Calculated properties

1. amorphous multicomponent oxide with In, Ga and Zn cations in a mole ratio of 2:2:1, O atom (bonded to 1 In, 1 Ga and 1 Zn; 3.30 Å from the defect) at interstitial H (charge +1; as a hydroxyl; nearest metals Ga at 2.4 Å, In at 2.5 Å, Ga at 2.7 Å, Ga at 2.8 Å and In at 3.2 Å): HSE06 on r2SCAN geometries (remark: such values missed their lab check; a learned potential made the glass) electric quadrupole coupling constant C_Q of the O-17 nucleus 5.36 MHz
2. amorphous multicomponent oxide with In, Ga and Zn cations in a mole ratio of 5:1:6, O atom (bonded to 2 In and 2 Zn; 2.88 Å from the defect) at interstitial H (charge +1; as a hydroxyl; nearest metals Zn at 2.5 Å, Zn at 2.6 Å, In at 2.6 Å, In at 2.6 Å and In at 2.8 Å): DFT-r2SCAN (remark: such values missed their lab check; a learned potential made the glass) electric quadrupole coupling constant C_Q of the O-17 nucleus 2.00 MHz, η (EFG) 0.77
3. amorphous InGaZnO4, O atom (bonded to 1 In, 1 Ga and 2 Zn; 3.55 Å from the defect) at an O vacancy holding one H (charge +1; as H on metal; the missing O was bonded to 1 In and 3 Ga; nearest metals Ga at 2.0 Å, Ga at 2.3 Å, Ga at 2.4 Å, In at 2.5 Å and Ga at 3.7 Å): LAK on r2SCAN geometries (remark: such values missed their lab check; a learned potential made the glass) electric quadrupole coupling constant C_Q of the O-17 nucleus 3.42 MHz
4. amorphous multicomponent oxide with In, Ga and Zn cations in a mole ratio of 5:1:3, O atom (bonded to 3 In and 1 Zn; 2.75 Å from the defect) (the lower in coupling of 2 such) at an O vacancy holding one H (charge -1; as H on metal; the missing O was bonded to 2 In, 1 Ga and 1 Zn; nearest metals In at 1.8 Å, In at 1.9 Å, In at 2.7 Å, In at 3.3 Å and Ga at 3.6 Å): DFT-r2SCAN (remark: such values missed their lab check; a learned potential made the glass; it may ionize in a larger cell; metals trap two of the electrons, and in HSE06 such forms are almost never as stable as charge +1) electric quadrupole coupling constant C_Q of the O-17 nucleus 0.67 MHz, η (EFG) 0.83
5. amorphous multicomponent oxide with In, Ga and Zn cations in a mole ratio of 3:1:1, O atom (bonded to 1 In and 3 Zn; 2.96 Å from the defect) at an O vacancy holding one H (charge -1; as H on metal; the missing O was bonded to 2 In and 2 Zn; nearest metals Zn at 2.0 Å, In at 2.3 Å, In at 2.4 Å, Ga at 2.5 Å and Zn at 2.6 Å): LAK on r2SCAN geometries (remark: such values missed their lab check; a learned potential made the glass; it may ionize in a larger cell; metals trap two of the electrons, and in HSE06 such forms are almost never as stable as charge +1) electric quadrupole coupling constant C_Q of the O-17 nucleus 2.55 MHz
6. a-Ga-Zn-O (cation ratio Ga:Zn = 1:2), O atom (bonded to 1 Ga and 3 Zn; 3.15 Å from the defect) at an O vacancy holding one H (charge +1; as H on metal; the missing O was bonded to 2 Ga and 2 Zn; nearest metals Ga at 1.7 Å, Zn at 2.5 Å, Zn at 2.7 Å, Zn at 3.4 Å and Ga at 3.6 Å): LAK on r2SCAN geometries (remark: such values missed their lab check; a learned potential made the glass; includes a lasting rearrangement of the glass) electric quadrupole coupling constant C_Q of the O-17 nucleus 2.34 MHz
7. amorphous multicomponent oxide with In, Ga and Zn cations in a mole ratio of 4:2:3, O atom (bonded to 2 In and 1 Ga at 1.79 to 2.16 Å), quenched sample no. 1, free of defects: LAK on r2SCAN geometries (remark: such values missed their lab check; a learned potential made the glass; the sign means little, as η is near 1) electric quadrupole coupling constant C_Q of the O-17 nucleus -3.05 MHz
8. a-In-Zn-O (cation ratio In:Zn = 1:3), O atom (bonded to 4 Zn; 2.93 Å from the defect) at interstitial H (charge -1; as H on metal; nearest metals Zn at 1.7 Å, Zn at 1.7 Å, Zn at 2.5 Å, Zn at 2.7 Å and Zn at 2.8 Å): LAK on r2SCAN geometries (remark: such values missed their lab check; a learned potential made the glass; usually not the lowest form at this charge) electric quadrupole coupling constant C_Q of the O-17 nucleus -2.44 MHz
9. a-In-Ga-O (cation ratio In:Ga = 1:1), O atom (bonded to 3 In at 2.02 to 2.16 Å), quenched sample no. 1, free of defects: DFT-r2SCAN (remark: such values missed their lab check; a learned potential made the glass) electric quadrupole coupling constant C_Q of the O-17 nucleus 6.21 MHz, η (EFG) 0.46
10. amorphous In-Ga-Zn oxide (In:Ga:Zn = 3:1:2), O atom (bonded to 3 In; 3.51 Å from the defect) at interstitial H (charge -1; as a hydroxyl; nearest metals In at 2.7 Å, In at 2.8 Å, In at 2.8 Å, Ga at 2.9 Å and Zn at 3.3 Å): HSE06 on r2SCAN geometries (remark: such values missed their lab check; a learned potential made the glass; it may ionize in a larger cell; metals trap two of the electrons, and in HSE06 such forms are almost never as stable as charge +1) electric quadrupole coupling constant C_Q of the O-17 nucleus 6.45 MHz
11. Ga2O3 with an amorphous structure, O atom (bonded to 3 Ga; 3.16 Å from the defect) at interstitial H (charge -1; as H on metal; nearest metals Ga at 1.5 Å, Ga at 2.7 Å, Ga at 2.9 Å, Ga at 3.1 Å and Ga at 3.4 Å): HSE06 on r2SCAN geometries (remark: such values missed their lab check; a learned potential made the glass; usually not the lowest form at this charge) electric quadrupole coupling constant C_Q of the O-17 nucleus 6.42 MHz
12. amorphous multicomponent oxide with In, Ga and Zn cations in a mole ratio of 2:1:1, O atom (bonded to 1 In, 1 Ga and 2 Zn; 2.70 Å from the defect) at interstitial H (charge +1; as a hydroxyl; nearest metals Zn at 2.3 Å, Ga at 2.4 Å, Zn at 2.9 Å, Zn at 3.0 Å and In at 3.0 Å): DFT-r2SCAN (remark: such values missed their lab check; a learned potential made the glass; the structure isn't a minimum in HSE06) electric quadrupole coupling constant C_Q of the O-17 nucleus 1.01 MHz, η (EFG) 0.82
13. In2O3 with an amorphous structure, O atom (bonded to 4 In; 2.65 Å from the defect) at an O vacancy holding one H (charge +1; as H on metal; the missing O was bonded to 4 In; nearest metals In at 2.0 Å, In at 2.1 Å, In at 2.4 Å, In at 2.4 Å and In at 3.7 Å): DFT-r2SCAN (remark: such values missed their lab check; a learned potential made the glass) electric quadrupole coupling constant C_Q of the O-17 nucleus 1.31 MHz, η (EFG) 0.76
14. a-In-Zn-O (cation ratio In:Zn = 1:1), O atom (of a hydroxyl; neighbours Zn at 1.96 Å (which has 4 O), Zn at 2.03 Å (5 O), Zn at 2.07 Å (5 O); H at 1.017 Å; 1.02 Å from the defect) at interstitial H (charge +1; as a hydroxyl; nearest metals Zn at 2.2 Å, Zn at 2.4 Å, Zn at 2.5 Å, In at 2.6 Å and In at 2.7 Å): HSE06 on r2SCAN geometries (remark: such values missed their lab check; a learned potential made the glass; includes a lasting rearrangement of the glass) electric quadrupole coupling constant C_Q of the O-17 nucleus -2.74 MHz, η (EFG) 0.69
15. amorphous In-Ga-Zn oxide (In:Ga:Zn = 1:3:6), O atom (bonded to 1 Ga and 2 Zn; to 2 Ga and 2 Zn without the defect; 1.87 Å from the defect) at interstitial H (charge -1; as a hydroxyl; nearest metals Ga at 2.3 Å, Zn at 2.4 Å, Zn at 2.5 Å, Zn at 2.6 Å and Zn at 2.6 Å): HSE06 on r2SCAN geometries (remark: such values missed their lab check; a learned potential made the glass; metals trap two of the electrons, and in HSE06 such forms are almost never as stable as charge +1; includes a lasting rearrangement of the glass) electric quadrupole coupling constant C_Q of the O-17 nucleus 4.81 MHz
16. amorphous multicomponent oxide with In, Ga and Zn cations in a mole ratio of 10:1:1, O atom (bonded to 3 In and 1 Ga; 2.52 Å from the defect) at interstitial H (charge -1; as a hydroxyl; nearest metals In at 2.6 Å, Ga at 2.7 Å, In at 2.7 Å, In at 2.7 Å and In at 2.8 Å): LAK on r2SCAN geometries (remark: such values missed their lab check; a learned potential made the glass; it may ionize in a larger cell; metals trap two of the electrons, and in HSE06 such forms are almost never as stable as charge +1) electric quadrupole coupling constant C_Q of the O-17 nucleus 2.11 MHz
17. a-In-Ga-O (cation ratio In:Ga = 2:1), O atom (bonded to 2 In and 1 Ga; to 1 In and 2 Ga without the defect; 3.71 Å from the defect) at an O vacancy (charge 0; the missing O was bonded to 1 In and 2 Ga; nearest metals In at 1.7 Å, Ga at 1.8 Å, Ga at 2.5 Å, Ga at 3.3 Å and In at 3.4 Å): DFT-r2SCAN (remark: such values missed their lab check; a learned potential made the glass; includes a lasting rearrangement of the glass) electric quadrupole coupling constant C_Q of the O-17 nucleus 6.49 MHz, η (EFG) 0.58
18. a-Ga-Zn-O (cation ratio Ga:Zn = 2:1), O atom (bonded to 3 Ga at 1.85 to 2.07 Å), quenched sample no. 2, free of defects: r2SCAN with semicore states (remark: such values missed their lab check; a learned potential made the glass) electric quadrupole coupling constant C_Q of the O-17 nucleus 3.91 MHz
19. amorphous In-Ga-Zn oxide (In:Ga:Zn = 1:1:2), O atom (bonded to 2 In and 1 Zn; 2.58 Å from the defect) at an O vacancy holding two H (charge 0; as two H on metals; the missing O was bonded to 2 In and 2 Zn; nearest metals Zn at 1.8 Å, In at 2.2 Å, In at 2.4 Å, Zn at 3.0 Å and Ga at 3.4 Å): HSE06 on r2SCAN geometries (remark: such values missed their lab check; a learned potential made the glass) electric quadrupole coupling constant C_Q of the O-17 nucleus 5.10 MHz
20. a-In-Ga-O (cation ratio In:Ga = 3:1), O atom (neighbours Ga at 1.89 Å (which has 4 O), In at 2.12 Å (5 O), In at 2.35 Å (7 O), In at 2.48 Å (6 O); 2.51 Å from the defect) at interstitial H (charge -1; as H on metal; nearest metals In at 1.8 Å, In at 1.9 Å, Ga at 2.8 Å, Ga at 3.2 Å and In at 3.5 Å): LAK on r2SCAN geometries (remark: such values missed their lab check; a learned potential made the glass; usually not the lowest form at this charge) electric quadrupole coupling constant C_Q of the O-17 nucleus 2.70 MHz, η (EFG) 0.60
21. amorphous multicomponent oxide with In, Ga and Zn cations in a mole ratio of 2:1:3, O atom (bonded to 1 In, 1 Ga and 1 Zn; 3.05 Å from the defect) at an O vacancy (charge 0; the missing O was bonded to 1 In, 2 Ga and 1 Zn; nearest metals Ga at 1.5 Å, In at 1.9 Å, Zn at 2.0 Å, Ga at 2.4 Å and In at 3.2 Å): DFT-r2SCAN (remark: such values missed their lab check; a learned potential made the glass; the sign means little, as η is near 1) electric quadrupole coupling constant C_Q of the O-17 nucleus -4.66 MHz, η (EFG) 0.99
22. amorphous Ga-Zn oxide (Ga:Zn = 5:1), O atom (bonded to 2 Ga and 1 Zn; 3.42 Å from the defect) at interstitial H (charge -1; as a hydroxyl; nearest metals Ga at 2.4 Å, Ga at 2.6 Å, Ga at 2.6 Å, Ga at 2.8 Å and Zn at 2.8 Å): LAK on r2SCAN geometries (remark: such values missed their lab check; a learned potential made the glass; it may ionize in a larger cell; metals trap two of the electrons, and in HSE06 such forms are almost never as stable as charge +1; includes a lasting rearrangement of the glass) electric quadrupole coupling constant C_Q of the O-17 nucleus 4.75 MHz
23. a-In-Zn-O (cation ratio In:Zn = 2:1), O atom (bonded to 3 In and 1 Zn; to 3 In without the defect; 3.42 Å from the defect) at an O vacancy (charge +2; the missing O was bonded to 3 In and 1 Zn; nearest metals Zn at 1.9 Å, In at 2.3 Å, In at 2.6 Å, In at 2.7 Å and In at 3.2 Å): LAK on r2SCAN geometries (remark: such values missed their lab check; a learned potential made the glass) electric quadrupole coupling constant C_Q of the O-17 nucleus 3.64 MHz
24. amorphous multicomponent oxide with In, Ga and Zn cations in a mole ratio of 1:3:2, O atom (bonded to 1 In, 1 Ga and 2 Zn at 1.94 to 2.18 Å), quenched sample no. 2, free of defects: r2SCAN with semicore states (remark: such values missed their lab check; a learned potential made the glass) electric quadrupole coupling constant C_Q of the O-17 nucleus -1.38 MHz
25. amorphous In-Ga-Zn oxide (In:Ga:Zn = 2:3:1), O atom (bonded to 2 Ga and 1 Zn; 2.57 Å from the defect) at an O vacancy holding one H (charge -1; as H on metal; the missing O was bonded to 1 In, 2 Ga and 1 Zn; nearest metals Zn at 1.5 Å, Ga at 1.8 Å, Ga at 2.1 Å, Zn at 2.6 Å and In at 3.6 Å): HSE06 on r2SCAN geometries (remark: such values missed their lab check; a learned potential made the glass; metals trap two of the electrons, and in HSE06 such forms are almost never as stable as charge +1; the sign means little, as η is near 1) electric quadrupole coupling constant C_Q of the O-17 nucleus -3.32 MHz
26. amorphous multicomponent oxide with In, Ga and Zn cations in a mole ratio of 2:1:2, O atom (bonded to 2 In, 1 Ga and 1 Zn at 1.82 to 2.40 Å), quenched sample no. 1, free of defects: DFT-r2SCAN (remark: such values missed their lab check; a learned potential made the glass) electric quadrupole coupling constant C_Q of the O-17 nucleus 3.36 MHz, η (EFG) 0.53
27. amorphous multicomponent oxide with In, Ga and Zn cations in a mole ratio of 1:1:4, O atom (bonded to 2 Ga and 1 Zn at 1.86 to 1.89 Å), quenched sample no. 3, free of defects: HSE06 on r2SCAN geometries (remark: such values missed their lab check; a learned potential made the glass) electric quadrupole coupling constant C_Q of the O-17 nucleus 5.73 MHz
28. amorphous Ga-Zn oxide (Ga:Zn = 1:5), O atom (bonded to 3 Zn; 3.39 Å from the defect) at an O vacancy holding two H (charge 0; as two H on metals; the missing O was bonded to 4 Zn; nearest metals Zn at 1.7 Å, Zn at 1.8 Å, Zn at 2.8 Å, Zn at 2.9 Å and Zn at 3.7 Å): LAK on r2SCAN geometries (remark: such values missed their lab check; a learned potential made the glass) electric quadrupole coupling constant C_Q of the O-17 nucleus 2.33 MHz
29. amorphous In-Ga-Zn oxide (In:Ga:Zn = 1:2:1), O atom (bonded to 2 In and 2 Ga; 2.99 Å from the defect) at interstitial H (charge +1; as a hydroxyl; nearest metals In at 2.5 Å, Ga at 2.5 Å, In at 2.6 Å, Ga at 3.0 Å and Ga at 3.0 Å): DFT-r2SCAN (remark: such values missed their lab check; a learned potential made the glass; includes a lasting rearrangement of the glass) electric quadrupole coupling constant C_Q of the O-17 nucleus -2.24 MHz, η (EFG) 0.69